DFT-r2SCAN gives an O-vacancy defect with 2 added F near the interface of amorphous SiO2 on amorphous InGaZnO4, model 2 (in the amorphous InGaZnO4, 6.6 Å away from interface 1) (remark: one site in one model; a nearby site is lower; a lower state of another sort isn't counted; a lower structure may be missing; not checked against measurements) a total detachment energy of 2 F to free atoms, Fermi level at the valence band edge of amorphous InGaZnO4 of 7.60 eV and a total energy gain from adding 2 free F atoms, with the Fermi level in the middle of the gap of amorphous InGaZnO4 of 9.11 eV. HISS gives O vacancy with 2 added F atoms near the amorphous Al2O3/amorphous InGaZnO4 interface (in the amorphous Al2O3, 1.4 Å away from interface 2) (remark: one site in one model; a nearby site is lower; a lower state of another sort isn't counted; a lower structure may be missing; not checked against measurements) a total detachment energy of 2 F to free atoms, Fermi level at the valence band edge of amorphous InGaZnO4 of 3.35 eV, a total energy gain from adding 2 free F atoms, with the Fermi level in the middle of the gap of amorphous InGaZnO4 of 6.91 eV and an E_bind(2 F) referenced to free atoms, positive for binding, at EF = EC of a-InGaZnO4 of 10.46 eV. DFT-HSE06 gives O vacancy with 2 added F atoms near the amorphous HfO2/amorphous InGa3Zn2O8 interface (in the amorphous InGa3Zn2O8, 0.7 Å away from interface 1) (remark: one site in one model; a nearby site is lower; a lower state of another sort isn't counted; a lower structure may be missing; not checked against measurements) a total detachment energy of 2 F to free atoms, Fermi level at the valence band edge of amorphous InGa3Zn2O8 of 2.85 eV, a total energy gain from adding 2 free F atoms, with the Fermi level in the middle of the gap of amorphous InGa3Zn2O8 of 5.71 eV and an E_bind(2 F) referenced to free atoms, positive for binding, at EF = EC of a-InGa3Zn2O8 of 8.57 eV. DFT-HSE06 predicts that O vacancy with 2 added F atoms near the amorphous Al2O3/amorphous InGaZn4O7 interface (in the amorphous Al2O3, 1.9 Å away from interface 1) (remark: one site in one model; a lower structure may be missing; not checked against measurements) has a −ΔE for the capture of 2 free F atoms, with q = +2 before and after capture of 5.09 eV, a total detachment energy of 2 F to free atoms, Fermi level at the valence band edge of amorphous InGaZn4O7 of 5.09 eV, a total energy gain from adding 2 free F atoms, with the Fermi level in the middle of the gap of amorphous InGaZn4O7 of 6.51 eV and an E_bind(2 F) referenced to free atoms, positive for binding, at EF = EC of a-InGaZn4O7 of 8.98 eV. HISS predicts that O vacancy with 2 added F atoms near the amorphous HfO2/amorphous In2O3 interface (in the amorphous In2O3, 2.4 Å away from interface 1) (remark: one site in one model; a lower structure may be missing; not checked against measurements) has a total detachment energy of 2 F to free atoms, Fermi level at the valence band edge of amorphous In2O3 of 3.13 eV, a total energy gain from adding 2 free F atoms, with the Fermi level in the middle of the gap of amorphous In2O3 of 6.09 eV and an E_bind(2 F) referenced to free atoms, positive for binding, at EF = EC of a-In2O3 of 9.05 eV. HISS gives O vacancy with 2 added F atoms near the amorphous Al2O3/amorphous In3GaZn2O8 interface (in the amorphous In3GaZn2O8, 6.7 Å away from interface 2) (remark: one site in one model; not checked against measurements) a −ΔE for the capture of 2 free F atoms, with q = 0 before and after capture of 9.18 eV. HISS predicts that O vacancy with 2 added F atoms near the amorphous HfO2/amorphous InGaZn4O7 interface (in the amorphous InGaZn4O7, 2.7 Å away from interface 1) (remark: one site in one model; includes a wider rearrangement of the stack; not checked against measurements) has a −ΔE for the capture of 2 free F atoms, with q = 0 before and after capture of 10.44 eV.